Simulation summary

HSE06 on r²SCAN geometries run on low-density a-InGaZnO4 (ρ = 5.53 g/cm³), Ga atom (bonded to 4 O; 2.39 Å from the defect) at interstitial H (charge -1; as a hydroxyl; nearest metals Ga at 2.4 Å, In at 2.6 Å, In at 2.8 Å, Ga at 2.8 Å and In at 2.8 Å) (remark: such values missed their lab check; a learned potential made the glass; the structure isn't a minimum in HSE06; metals trap two of the electrons, and in HSE06 such forms are almost never as stable as charge +1; includes a lasting rearrangement of the glass) finished: ⁷¹Ga quadrupolar coupling constant C_Q = 8.4 MHz
r²SCAN with semicore states run on amorphous Ga2O3, Ga atom (bonded to 5 O at 1.81 to 2.30 Å) (the higher in coupling of 2 such), defect-free, quenched sample 1 (remark: such values missed their lab check; a learned potential made the glass) finished: ⁷¹Ga quadrupolar coupling constant C_Q = 18.9 MHz